trigonal ordered MgS$_{0.875}$Se$_{0.125}$ (P3m1), [0001] axis strained uniaxially by -1% by DFT-PBE → harmonic average of the effective mass of holes over crystal directions 0.705 m0
tetragonal WReO$_6$ (P4/mmm) by PET-OMAD-S (machine-learned potential) (remark: without LO-TO splitting) → highest Γ-point phonon frequency 887 cm^-1
trigonal Sr$_3$SiSe (P3m1), pressure: 1 GPa by DFT-PBEsol → cell volume per atom 32 Å^3/atom
tetragonal RuCoPtSi$_6$ (I4mm) by PET-OMat-S (machine-learned potential) → cell volume per atom 15 Å^3/atom